1. hexagonal Nb$_{2}$VN$_{3}$ (P$\bar{6}$m2, No. 187): r²SCAN near-Fermi-level density of states (DOS, window half-width ≈ 0.4 eV) 0.171 states/eV per atom
2. orthorhombic TiVSiGe (Pmm2, No. 25), In at the Si position, x_In = 12.5%: r²SCAN lattice parameter along the a axis 2.924 Å, lattice constant b 8.225 Å, unit-cell parameter c 4.926 Å, mean distance between the dopant and its 12 nearest neighbours 2.822 Å, relative change in volume per atom 2.061 %
3. hcp Y (10$\bar{1}$0) surface (P6$_{3}$/mmc, No. 194), slab thickness = 18.7 Å: r²SCAN+rVV10 workfunction 3.46 eV [expt.: Y (hcp, P63/mmc): work function = 3.1 eV (polycrystal)]
4. NiAs-type SnCu (10$\bar{1}$0) surface (P6$_{3}$/mmc, No. 194), slab thickness = 14.3 Å: PET-OMAD-S (machine-learned potential) surface energy γ 0.88 J/m^2
5. SnGeSe2 (Pmc21), sheet, 5 layers: rVV10 (remark: doubtful) workfunction 4.98 eV
6. trigonal CO$_{2}$ (0001) surface (P3$_{1}$21, No. 152), slab thickness = 4.6 Å: PBE0@PBE ionization potential 11.06 eV
7. tetragonal NiCu$_{3}$Al$_{4}$ (P4/mmm, No. 123), In at the Al position (14-fold site), x_In = 6.25%: GGA-PBEsol near-Fermi-level density of states (DOS, window half-width ≈ 0.4 eV) 0.244 states/eV per atom
8. hexagonal BaPtSb (11$\bar{2}$0) surface (P$\bar{6}$m2, No. 187), slab thickness = 4.5 Å: GGA-PBEsol workfunction 3.56 eV
9. cubic ordered Hf$_{0.75}$Zr$_{0.25}$N (Pm$\bar{3}$m, No. 221): PET-OMAD-S (machine-learned potential) bulk modulus 263 GPa
10. orthorhombic ordered W$_{0.5}$Mo$_{0.5}$N (Pmm2, No. 25): r²SCAN formation enthalpy -0.29 eV atom⁻¹
11. orthorhombic ordered Sn$_{0.75}$Ge$_{0.25}$O$_{2}$ (C222, No. 21): GGA-PBEsol D$_{calc}$ 5.958 g/cm³, ⟨d$_{NN}$⟩ 1.973 Å, lattice parameter along the a axis 5.573 Å, lattice constant b 9.970 Å, unit-cell parameter c 5.586 Å, average distance from Sn to its 6 nearest neighbors 2.062 Å
12. tetragonal Zr$_{4}$TaC$_{5}$ (I4/mmm, No. 139): GGA-PBEsol near-Fermi-level density of states (DOS, window half-width ≈ 0.2 eV) 0.203 states/eV per atom, Hill shear modulus 188.2 GPa, Young's modulus E in the Hill approximation 453.9 GPa, c$_{11}$ 497.8 GPa, c$_{12}$ 161.0 GPa, c$_{13}$ 111.2 GPa